PBEsol run on scheelite-type KO₄I, with the lattice vectors of KO₄Br (remark: doubtful) finished: hole mass (harmonic mean over directions) = 7.153 m_e
PBE run on bismuth scandium nitride BiSc₃N₄ (C2/m), with the lattice vectors of YSc₃N₄ finished: hole mass (harmonic mean over directions) = 0.394 m_e